Computed values

Task: estimate the r2SCAN meta-GGA result for an O atom (bonded to 1 In and 2 Ga; 2.76 Å from the defect) at interstitial H (charge +1; as a hydroxyl; nearest metals Ga at 2.4 Å, Ga at 2.5 Å, In at 2.5 Å, In at 2.6 Å and Zn at 3.3 Å) in a-InGaZnO4 (remark: such values missed their lab check; a learned potential made the glass).
Answer: ¹⁷O quadrupolar coupling constant C_Q 3.98 MHz and EFG asymmetry parameter η 0.26